Computed values

Formula  Space group  Method  Heat of formation [eV atom⁻¹]
CdBaI4  I41/amd  r²SCAN+rVV10  -1.3
Pr2Ir3Ge5  Ibam  r2SCAN  -0.8
ZnIrTi  P-3m1  r2SCAN  -0.7
Al5Cu5Eu2  Pmmm  r2SCAN  -0.4
Ga2Pd4Li3  P-3m1  r2SCAN  -0.6
La2Re3B7  Pcca  r2SCAN  -0.5
Ni2CaSiAs  I4mm  r2SCAN  -0.7
CoCaO3  P21/m  r²SCAN+U  -1.9